formula, symmetry, system, functional, remark, result
HfO2, Pca2_1, "substitutional La impurity at the Hf site (La(Hf)), +2 charge state, S = 3/2, symmetry close to C1", PBEsol on HSE06 geometries, "a lower, rearranged state exists; the ground state is unsure; the defect's images may have set the spin's place; the electron may be partly the host's own", net unpaired spin on all hafnium atoms combined -0.07 electrons; net unpaired spin on all lanthanum atoms combined 0.05 electrons; net unpaired spin on all oxygen atoms combined 3.01 electrons
zircon-type HfSiO4, -, "substitutional Mn impurity at the Hf site (Mn(Hf)), charge state -1, spin S = 2, roughly C2v local symmetry", DFT-HSE06, -, net unpaired spin on all hafnium atoms combined 0.01 electrons; net unpaired spin on all manganese atoms combined 3.83 electrons; net unpaired spin on all oxygen atoms combined 0.15 electrons; net unpaired spin on all silicon atoms combined 0.01 electrons
HfZrO4, Pc, "S on O's site, polar orthorhombic phase, Hf and Zr in alternate (001) planes, charge -1, spin 1/2, on the O site with 1 Hf and 2 Zr at a mean 2.11 Å, about C1 symmetry", DD-PBE0 on HSE06 geometries, -, net unpaired spin on all hafnium atoms combined 0.10 electrons; net unpaired spin on all oxygen atoms combined 0.28 electrons; net unpaired spin on all sulfur atoms combined 0.01 electrons; net unpaired spin on all zirconium atoms combined 0.61 electrons